Computed values

rev-vdW-DF2 run on W(CH3C(CH2)(CH3)N)((CH3)3CN) adsorbed on W(110) (remark: a ligand is bound by another atom than usual) finished: internal W-N bond length of the adsorbate = 2.05 Å, maximum C-N bond length within the adsorbate = 1.51 Å, internal W-C bond length of the adsorbate = 2.49 Å, maximum W-H bond length within the adsorbate = 2.13 Å